First-principles data

product complex of the gas-phase ligand exchange NbCl5 + Al(N(CH3)2)3 → Nb(N(CH3)2)Cl4 + Al(N(CH3)2)2Cl, S = 0 / ωB97X-D3(BJ) / entropy change from the isolated reactants at 298 K and 1 bar: -176.0 J/(mol K) / r(Cl–Al) for the extra bond linking the two reactants: 2.26 Å / MBO of the extra Cl–Al bond between the two reactants: 0.65 / Hirshfeld charge of the first reactant fragment: -0.02 e
the gas-phase ion-pair formation e⁻ + BCl → B⁺ + Cl⁻ + e⁻ / B2GP-PLYP-D3(BJ)//ωB97X-D3(BJ) (remark: not checked against measurements) / 0 K thermochemical limit for the reaction: 10.09 eV
amorphous In-Ga-Zn oxide (In:Ga:Zn = 1:3:2), Ga atom (with a share of the trapped electrons; neighbours O at 1.87, 1.89 and 1.95 Å; nearest metal Zn at 2.57 Å; 1.38 Å from the defect) at an O vacancy (charge 0; the missing O was bonded to 1 In, 1 Ga and 2 Zn; nearest metals Ga at 1.4 Å, Zn at 1.4 Å, In at 2.5 Å, Zn at 2.7 Å and Zn at 3.4 Å) / r²SCAN (remark: not checked against measurements; a learned potential made the glass; with the core hole its sign may differ) / initial-state Ga 1s core-level shift (CLS) from the mean Ga binding energy in the defect-free film: -0.12 eV / initial-state Ga 1s core-level shift (CLS) from the same atom's binding energy in the pristine structure: 0.14 eV
aqueous-phase scission by H3PO4 of the In–O linkage in the [In(OH)3–OSi(OH)3]⁻ cluster representing a silicate of indium, 3 additional explicit waters, etchant concentration 1 mol/L, via initial coordination of the entering group to the metal / PBE0-D3(BJ)/SMD//B3LYP-D4 (remark: this method missed its lab check; the metal has fewer neighbors than in many solids, so may react far more easily than its film; the metal may hold too few waters; ωB97M-V's barriers on metals are below measured ones; forms with a further bridge, which can be much lower, were left out) / overall free-energy barrier ΔG‡ (25 °C, largest climb from the reactants or any earlier minimum, even an off-pathway one): 34.3 kJ mol⁻¹ / log10 of the Eyring rate constant per bond (s⁻¹) at 25 °C and 1 M etchant: 6.8
(0001) surface of β-Si3N4 with NH2 and NH coverages of 6.0 and 6.0 nm⁻², Cl atom (bonded to Al; accepting 2 H bonds from N) of intact adsorbed AlMe2Cl, coverage 0.67 × 10¹⁴ cm⁻² / HSE06 ΔSCF on r2SCAN+rVV10 geometries (remark: not checked against measurements) / core-level Cl 2p3/2 binding-energy shift (relative to Cl bonded to Al in gaseous AlMe2Cl): -2.77 eV
an isolated pair of neutral N and Ir atoms, lowest electronic state found, head-on collision, by centre-of-mass energy / scalar-relativistic ωB97M-V (remark: not checked against measurements) / distance of closest approach at 300 eV: 0.666 Å / distance of closest approach at 1000 eV: 0.4668 Å / distance of closest approach at 3000 eV: 0.3146 Å
gaseous GaMe2(OAc), name: (acetato)dimethylgallium / ωB97M-V//ωB97X-D3(BJ) (remark: the ion is at best metastable) / rms radius of the added electron's orbital after rearrangement of the anion: 2.1 Å
amorphous InGaZnO_x (In/Ga/Zn molar ratio 2/3/1), O atom (bonded to 2 In and 2 Ga; 2.96 Å from the defect) at an O vacancy holding two H (charge +2; as one H on metal and a hydroxyl; the missing O was bonded to 2 In, 1 Ga and 1 Zn; nearest metals Ga at 1.8 Å, In at 2.2 Å, Zn at 2.5 Å, In at 2.5 Å and In at 3.6 Å) / r²SCAN (remark: not checked against measurements; a learned potential made the glass; without the cell's charged background, about 0.2 eV higher per unit of positive charge; with the core hole its sign may differ) / initial-state O 1s core-level shift (CLS) from the mean O binding energy in the defect-free film: 0.06 eV / initial-state O 1s core-level shift (CLS) from the same atom's binding energy in the pristine structure: 0.08 eV
α-MoO3(010)-supported Ir_6 cluster (bare support), lowest-energy structure found, unreacted with the surface / PBEsol (remark: the same calculation in r2SCAN+rVV10 missed its lab check; rests on an intact structure that is metastable against reacting with the surface) / ΔE of fission into supported clusters of size 4 and 2: 1.39 eV
methyl-terminated OSG (SiCOH) with Me/Si = 1.0 (Si22C22O33H66 cell), one HCl molecule, at the minimum-energy site of one simulation cell, centre 2.17 Å from the closest atom of the guest-free glass, closest contact H···O = 1.88 Å / r2SCAN+rVV10 (remark: not checked against measurements; the glass is a bond-switching model) / solution energy (relative to the free gas, negative if bound): -0.35 eV / zero-point energy correction to the solution energy: 0.06 eV
the reaction Zr(N(CH3)2)2* → Zr(CH3NCH2)(N(CH3)2)* + H* on Si-terminated ZrSi2(021) (axes c < a < b) / optB88-vdW//rev-vdW-DF2 (remark: this method puts whole depositions too far uphill) / energy of reaction with all species adsorbed separately: -0.18 eV
NH overlayer on CoSi2(110) with both Co and Si exposed, simulation cell of 1.21 nm² in the surface plane / rev-vdW-DF2 (remark: not checked against measurements; the surface itself rearranges; a structure isn't fully relaxed; may be far too high, as forms that rebuild the surface were set aside) / E_f per adsorbate at 14.8 nm⁻² (average, referenced to NH3(g) and H2(g)): -0.12 eV